SiCl4 on unpassivated AlN(10-10), molecularly adsorbed at 1.08 per nm² by RPA@PBEsol//r2SCAN+rVV10 (remark: not checked against measurements; at best metastable, as a reacted form is lower in r2SCAN+rVV10) -> energy of adsorption, negative when adsorption is favorable -0.48 eV
Ge(OEt)4 adsorbed on α-cristobalite SiO2(101) with 4.9 single silanols per nm², molecularly adsorbed at 0.61 per nm² by r2SCAN+rVV10 (remark: this method missed its lab check) -> energy of adsorption, negative when adsorption is favorable -1.25 eV
adsorbed HCHO on bare W(110), molecularly adsorbed at 0.88 per nm² by RPBE (remark: the same calculation in r2SCAN+rVV10 missed its lab check) -> energy of adsorption, negative when adsorption is favorable -1.71 eV
SiH3Cl adsorbed on Ir(111)-(2×2)-O with 0.25 ML O in fcc hollows, molecularly adsorbed at 0.98 per nm² by rev-vdW-DF2 (remark: not checked against measurements; at best metastable, as a reacted form is lower in r2SCAN+rVV10) -> energy of adsorption, negative when adsorption is favorable -0.59 eV
SiMe2(NMe2)2 adsorbed on hydroxylated anatase TiO2(001), with 4.7 terminal OH per nm², molecularly adsorbed at 0.78 per nm² by rev-vdW-DF2//r2SCAN+rVV10 (remark: not checked against measurements; the real surface's reconstruction is left out; at best metastable, as a reacted form is lower in r2SCAN+rVV10) -> energy of adsorption, negative when adsorption is favorable -0.72 eV
HF adsorbed on Rh(111) precovered with 13.9 F per nm², 1.01 nm² cell by optB88-vdW//rev-vdW-DF2 (remark: the same calculation in rev-vdW-DF2 missed its lab check on clean surfaces; an adsorbed state may be short-lived) -> Ead (negative = bound) 0.10 eV, change in E_ads with respect to the pristine surface (positive = less strongly bound) 0.31 eV
Ta(NMe2)5 adsorbed on bare monoclinic ZrO2(-111), molecularly adsorbed at 0.75 per nm² by HSE06-D3//r2SCAN+rVV10 (remark: not checked against measurements; partly dissociated, with a bond stretched by over 18%) -> energy of adsorption, negative when adsorption is favorable -2.69 eV
AlCl3 adsorbed on bare monoclinic HfO2(-111), coverage 0.76 per nm², intact by RPA+rSE@PBEsol//r2SCAN+rVV10 (remark: not checked against measurements; counts from the monomer, though the vapour can be largely dimers) -> energy of adsorption, negative when adsorption is favorable -3.49 eV
BuSH adsorbed on Si(111), with one H on each top Si atom, molecularly adsorbed at 0.87 per nm² by RPBE-D3//r2SCAN+rVV10 (remark: not checked against measurements) -> energy of adsorption, negative when adsorption is favorable -0.36 eV
Si(OEt)4 adsorbed on Ru(0001), with a full layer of H in fcc hollows, molecularly adsorbed at 0.99 per nm² by vdW-DF2 (remark: not checked against measurements) -> energy of adsorption, negative when adsorption is favorable -0.80 eV
Pt(MeCp)Me3 adsorbed on amorphous Al2O3 with 7.2 OH per nm², coverage 0.90 per nm², intact by ωB97M-V//r2SCAN+rVV10 (remark: not checked against measurements; one small patch, and a learned potential made the glass; the surface is metastable, as it has a lower form) -> energy of adsorption, negative when adsorption is favorable -1.03 eV
SiCl3CH3(ads) on Cu(111) by optB88-vdW//rev-vdW-DF2 (remark: the same calculation in rev-vdW-DF2 missed its lab check) -> Ead (negative = bound) -0.53 eV, energy of formation from CH4(g), SiH4(g), HCl(g) and H2(g) -2.99 eV